First-principles data

r²SCAN run on Y3Mg3PdCuAl (P-6) finished: N_4d(EF) of Y in states/(eV·Y atom) = 1.43, N_4d(EF) of Pd in states/(eV·Pd atom) = 0.12, N_3d(EF) of Cu in states/(eV·Cu atom) = 0.091, N_3p(EF) of Al in states/(eV·Al atom) = 0.66
r2SCAN+rVV10 run on ScIn4I7 (C2/m) finished: mean atomic volume = 38.7 Å³ per atom
r²SCAN run on La5ZnSn3 (P63/mcm) finished: magnetization M = 0.27 μB per atom
r2SCAN shifted to the HSE06 gap run on pyrochlore Ho2Ru2O7 finished: coefficient of direct absorption for 589 nm light = 9.9 per μm, ideal solar cell efficiency for a 0.5 μm thick absorber with direct absorption only = 21.3 %
r2SCAN+rVV10 run on ordered CrSe0.5S1.5 (P3m1) finished: shear modulus = 24.7 GPa, Young's modulus = 61.7 GPa, Poisson's ratio ν = 0.25, density = 4.34 g cm⁻³, bulk modulus −V(∂P/∂V) = 31.2 GPa, elastic anisotropy (universal index) = 5.7
r²SCAN run on CoNi2Rh (Ama2) finished: formation energy = -0.01 eV/atom
HSE run on C16H20Co3N14O12 (P-1) finished: calculated band gap = 2.72 eV
r²SCAN run on KBe2PH2 (Cmcm) finished: energy spacing of the two uppermost valence bands = 0.31 eV
r²SCAN run on SrCuInS3 (Cmcm) finished: energy spacing of the two uppermost valence bands = 0.00 eV
r²SCAN run on SrCaZnAsP (Cmc21) finished: dE_g/dP = -37.0 meV/GPa, calculated change in band gap per unit volumetric strain = 1.87 eV, bulk modulus −V(∂P/∂V) = 50.6 GPa
r2SCAN+rVV10 shifted to the HSE06 gap run on Rb2ScNpSe4 (P2/m) finished: calculated absorption onset relative to the band gap = 0.02 eV, optical absorption edge at 10 μm⁻¹ (direct transitions only) = 2.17 eV, coefficient of direct absorption for 589 nm light = 3.0 per μm, ideal solar cell efficiency for a 0.5 μm thick absorber with direct absorption only = 27.0 %
r²SCAN run on Ac2IrHg (R-3m), 193Ir Mössbauer spectrum finished: Ir IS vs. Ir metal = 3.15 mm/s